First-principles data

formula & space group & system & method & result \\
\hline
C7H10O5 & P21 & - & rVV10 & lowest q = 0 optical phonon frequency ν_opt (minus sign if imaginary) 49.18 cm^-1 \\
monoclinic Hf3TaS2Te5Se & Pm & -1.5% equibiaxial strain in (010) & r²SCAN & density of electronic states g(E) within roughly 0.4 eV on either side of the Fermi level 0.358 states/eV per atom \\